BaLaAuTe3 (#63)
functional: r2SCAN+rVV10
d_NN(Au–Te): 2.78 Å
d_NN(La–Te): 3.18 Å
d_NN(Ba–Te): 3.47 Å

C2H6N4NaO4P (#15), electron transport
functional: r2SCAN+SOC
Seebeck coefficient at 600 K and a carrier concentration of 1e+18 cm⁻³: -664 μV K⁻¹
Seebeck coefficient at 600 K and a carrier concentration of 1e+19 cm⁻³: -466 μV K⁻¹
Seebeck coefficient at 600 K and a carrier concentration of 1e+20 cm⁻³: -270 μV K⁻¹
Seebeck coefficient at 600 K and a carrier concentration of 1e+21 cm⁻³: -90 μV K⁻¹

orthorhombic KCdF3 (Pnma)
functional: r2SCAN meta-GGA
energy above the hull (EAH): 0.0 meV per atom
cohesive energy of the solid: 3.62 eV atom⁻¹
calculated density: 4.28 g/cm3

Ag6AlF12 (R-3)
functional: r2SCAN meta-GGA
u_rms,∥c(Ag, 298 K): 0.134 Å
rms thermal displacement of Ag atoms normal to the c axis at 298 K: 0.123 Å
u_rms,∥c(Al, 298 K): 0.116 Å
rms thermal displacement of Al atoms normal to the c axis at 298 K: 0.103 Å
u_rms,∥c(F, 298 K): 0.164 Å
rms thermal displacement of F atoms normal to the c axis at 298 K: 0.168 Å